Computed values

PBE gives Ti3Ni3Ge2Si (P-6) a formation energy of -0.70 eV/atom.
LDA gives HgZnTe2 (No. 156) a formation energy of -0.26 eV/atom.
PBE+D3(BJ) predicts that CdHgSe2 (No. 160) (remark: doubtful: it includes the strain energy of another functional's geometry) has a formation energy of -0.35 eV/atom.
r²SCAN gives Al4Hf3C6 (No. 166) a formation energy of -0.67 eV/atom.
RPBE gives GaAlNP (No. 187) a formation energy of 0.02 eV/atom.
PBE gives Ge3Si7 (No. 8) a formation energy of 0.02 eV/atom.
PET-OMAD-S (machine-learned potential) gives WP (No. 187) a formation energy of -0.49 eV/atom.
PBEsol predicts that KInS2 (No. 122) has a formation energy of -0.92 eV/atom.
LDA gives TiMo3Fe8 (No. 156) a formation energy of -0.19 eV/atom.
r²SCAN predicts that V7WCN5 (No. 38) (remark: doubtful: it includes the strain energy of another functional's geometry) has a formation energy of -0.94 eV/atom.
PBE gives Zr2GeO3 (No. 187) (remark: doubtful: it includes the strain energy of another functional's geometry) a formation energy of -2.01 eV/atom.
PBEsol gives Cs2CuGaCl6 (No. 225) a formation energy of -1.40 eV/atom.
PBE gives CuAuSn8 (No. 21) (remark: doubtful: it includes the strain energy of another functional's geometry) a formation energy of -0.01 eV/atom.
PBE+D3(BJ) gives Mo4S5Se3 (No. 156) a formation energy of -0.88 eV/atom.
PBE gives Al2NiCu (No. 225) a formation energy of -0.44 eV/atom.
LDA predicts that Sr2HfPbO6 (C2/m) (remark: doubtful: it includes the strain energy of another functional's geometry) has a formation energy of -2.88 eV/atom.